First-principles data

P21/c HfO₂ co-doped with 3.12% Gd and 3.12% Sc on the cation sublattice, charge-compensated by vacancies on 1.56% of O sites, fully relaxed, single Hf₃₀GdScO₆₃ SQS by r2SCAN+rVV10 -> mean static dielectric constant at fixed strain 17.1, smallest principal value of ε_r^S (static) 14.3, intermediate principal low-frequency dielectric constant at constant strain, ionic plus electronic 17.9, largest principal static ε_r at constant strain 19.2
tetragonal (P42/nmc) HfO2 with uncompensated vacancies on 1.56% of the O sites, clamped to the polar phase's (111) plane at 0% biaxial strain, in its own lowest orientation, Hf32O63 cell by r2SCAN meta-GGA (remark: the same calculation in r2SCAN+rVV10 missed its lab check; functionals disagree widely) -> mean static dielectric constant at fixed strain 119.0, static ε_zz at fixed strain, z along the film normal and the fourfold axis at about 55° to z 153.3, smallest principal value of ε_r^S (static) 16.9, intermediate principal low-frequency dielectric constant at constant strain, ionic plus electronic 116.6, largest principal static ε_r at constant strain 223.6
rutile-type TiO₂ with 2 substitutional Al on the Ti sublattice and 1 vacancy on the O sublattice per 8-formula-unit cell, most stable structure found, P1 symmetry, monodomain (110) film epitaxially constrained to SnO₂, axes referred to ideal rutile with a ≤ b, evaluated at fixed strain and 0 K by DFT-LDA (remark: the same calculation in r2SCAN+rVV10 missed its lab check; the cell is polar, so this may be a frozen ferroelectric's response; undoped rutile TiO2 comes out much too soft) -> average total (electronic + ionic) dielectric constant 42.3, static dielectric constant ε_s normal to the film plane 45.3, static dielectric tensor component ε_aa 38.6, static permittivity ε_b 41.2, static dielectric constant along c 47.0
t-phase HfO₂ (space group P42/nmc), coherent with the (111) plane of the polar phase at +1% biaxial strain, in its own most stable orientation by r2SCAN+rVV10 (remark: this method missed its lab check; functionals disagree widely) -> mean static dielectric constant at fixed strain 115.2, static ε_zz at fixed strain, z along the film normal and the fourfold axis at about 55° to z 52.7, smallest principal value of ε_r^S (static) 16.6, intermediate principal low-frequency dielectric constant at constant strain, ionic plus electronic 75.6, largest principal static ε_r at constant strain 253.5
ZrO₂ in the tetragonal P42/nmc structure with La replacing 12.5% of the cations, charge-balanced by vacancies on 3.12% of the O sites, epitaxial constraint: polar phase (111), biaxial strain 0%, orientation of lowest energy for this phase, 1 SQS, Zr₂₈La₄O₆₂ by r2SCAN meta-GGA (remark: the same calculation in r2SCAN+rVV10 missed its lab check; the tetragonal cell is distorted, and is tetragonal only on average) -> mean static dielectric constant at fixed strain 45.2, static ε_zz at fixed strain, z along the film normal and the fourfold axis at about 55° to z 38.9, smallest principal value of ε_r^S (static) 26.3, intermediate principal low-frequency dielectric constant at constant strain, ionic plus electronic 43.1, largest principal static ε_r at constant strain 66.1
tetragonal (P42/nmc) Hf0.5Zr0.5O2 with Mg on 3.12% of the cation sites and compensating vacancies on 1.56% of the O sites, clamped to the polar phase's (001) plane at -2% biaxial strain, in its own lowest orientation, one quasi-random Zr16Hf15MgO63 cell by r2SCAN meta-GGA (remark: the same calculation in r2SCAN+rVV10 missed its lab check; the tetragonal cell is distorted, and is tetragonal only on average) -> mean static dielectric constant at fixed strain 36.3, out-of-plane static dielectric constant at fixed strain, with the fourfold axis along the film normal 19.7, smallest principal value of ε_r^S (static) 19.6, intermediate principal low-frequency dielectric constant at constant strain, ionic plus electronic 38.3, largest principal static ε_r at constant strain 50.9
Pca2₁ Hf₀.₅Zr₀.₅O₂ with 12.5% Lu on cation sites, compensated by vacancies on 3.12% of O sites, fully relaxed, single Hf₁₄Zr₁₄Lu₄O₆₂ SQS by DFT-LDA -> mean static dielectric constant at fixed strain 24.9, κ along the long axis a (static, fixed strain) 20.7, low-frequency dielectric constant along [010], clamped cell 24.8, low-frequency dielectric constant along [001], the polar axis, at constant strain 29.3
m-phase Hf₀.₅Zr₀.₅O₂ (P21/c), Sn dopant at 6.25% of cation sites, non-charge-compensated O vacancies at 3.12% of O sites, fully relaxed, single Hf₁₅Zr₁₅Sn₂O₆₂ SQS by r2SCAN+rVV10 (remark: not checked against measurements) -> mean static dielectric constant at fixed strain 19.8, average ion-clamped dielectric constant ε_∞ 4.94, smallest principal value of ε_r^S (static) 16.6, intermediate principal low-frequency dielectric constant at constant strain, ionic plus electronic 20.6, largest principal static ε_r at constant strain 22.1
polar orthorhombic (Pca21) Hf0.5Zr0.5O2 with Ba on 3.12% of the cation sites and compensating vacancies on 1.56% of the O sites, (111) film at 0% biaxial strain, one quasi-random Zr16Hf15BaO63 cell by DFT (PBEsol) (remark: not checked against measurements) -> mean static dielectric constant at fixed strain 24.6, out-of-plane static dielectric constant at fixed strain 24.7, average ion-clamped dielectric constant ε_∞ 5.31, κ along the long axis a (static, fixed strain) 21.8, low-frequency dielectric constant along [010], clamped cell 26.3, low-frequency dielectric constant along [001], the polar axis, at constant strain 25.7
rutile-type TiO₂ with 1 substitutional Pb on the Ti sublattice and 1 vacancy on the O sublattice per 12-formula-unit cell, lowest arrangement found, stress-free, space group Pm, the ideal rutile cell's axes a ≤ b, single domain at 0 K and fixed strain by DFT (PBEsol) (remark: the same calculation in r2SCAN+rVV10 missed its lab check; the rutile cell is partly reconstructed; the rutile cell can't hold a distortion that may lower it; the cell is polar, so this may be a frozen ferroelectric's response; undoped rutile TiO2 comes out much too soft) -> average total (electronic + ionic) dielectric constant 123, static dielectric tensor component ε_aa 81.4, static permittivity ε_b 81.4, static dielectric constant along c 206
O-deficient, Gd-doped monoclinic HfO₂ (P21/c), 6.25% of cation sites holding Gd and 1.56% of O sites empty for charge neutrality, epitaxial constraint: polar phase (001), biaxial strain +2%, orientation of lowest energy for this phase, 1 SQS, Hf₃₀Gd₂O₆₃ by DFT-LDA (remark: not checked against measurements) -> mean static dielectric constant at fixed strain 17.2, ε_zz(0) at fixed strain, z along the film normal, long and twofold axes perpendicular to z 19.5, average ion-clamped dielectric constant ε_∞ 4.89, smallest principal value of ε_r^S (static) 14.7, intermediate principal low-frequency dielectric constant at constant strain, ionic plus electronic 17.3, largest principal static ε_r at constant strain 19.5
O-deficient, Sb-doped monoclinic Hf₀.₅Zr₀.₅O₂ (P21/c), 6.25% of cation sites holding Sb and 1.56% of O sites empty for charge neutrality, fully relaxed, single Hf₁₅Zr₁₅Sb₂O₆₃ SQS by DFT (PBEsol) -> mean static dielectric constant at fixed strain 20.6, smallest principal value of ε_r^S (static) 17.5, intermediate principal low-frequency dielectric constant at constant strain, ionic plus electronic 21.5, largest principal static ε_r at constant strain 22.8
Ti-substituted Pca2₁ ZrO₂, 12.5% of cation sites, (111)-oriented film at -2% biaxial strain, single Zr₂₈Ti₄O₆₄ special quasirandom structure by DFT (PBEsol) (remark: not checked against measurements) -> mean static dielectric constant at fixed strain 28.4, out-of-plane static dielectric constant at fixed strain 30.2, average ion-clamped dielectric constant ε_∞ 5.80, κ along the long axis a (static, fixed strain) 24.4, low-frequency dielectric constant along [010], clamped cell 30.4, low-frequency dielectric constant along [001], the polar axis, at constant strain 30.4
Gd,F-codoped monoclinic Hf₀.₅Zr₀.₅O₂ (P21/c) with Gd on 3.12% of cation sites and F on 1.56% of anion sites, fully relaxed, single Zr₁₆Hf₁₅GdO₆₃F SQS by HSE06 hybrid DFT -> mean static dielectric constant at fixed strain 18.1, smallest principal value of ε_r^S (static) 15.2, intermediate principal low-frequency dielectric constant at constant strain, ionic plus electronic 18.7, largest principal static ε_r at constant strain 20.3
O-deficient, Sc-doped monoclinic Hf₀.₅Zr₀.₅O₂ (P21/c), 6.25% of cation sites holding Sc and 1.56% of O sites empty for charge neutrality, epitaxial constraint: polar phase (111), biaxial strain -1%, orientation of lowest energy for this phase, 1 SQS, Hf₁₅Zr₁₅Sc₂O₆₃ by r2SCAN meta-GGA (remark: not checked against measurements; the monoclinic phase is strongly distorted) -> mean static dielectric constant at fixed strain 22.9, ε_zz(0) at fixed strain, z along the film normal, long axis ≈55° and twofold axis ≈55° from z, z within its acute angle 22.0, average ion-clamped dielectric constant ε_∞ 4.66, smallest principal value of ε_r^S (static) 16.3, intermediate principal low-frequency dielectric constant at constant strain, ionic plus electronic 22.3, largest principal static ε_r at constant strain 30.1
ZrO₂, tetragonal, S.G. P42/nmc, 6.25% of cation sites occupied by Ti, fully relaxed, single Zr₃₀Ti₂O₆₄ SQS by DFT-LDA (remark: the same calculation in r2SCAN+rVV10 missed its lab check; the cell is held, and may deform if free) -> mean static dielectric constant at fixed strain 42.8, smallest principal value of ε_r^S (static) 21.9, intermediate principal low-frequency dielectric constant at constant strain, ionic plus electronic 49.6, largest principal static ε_r at constant strain 57.0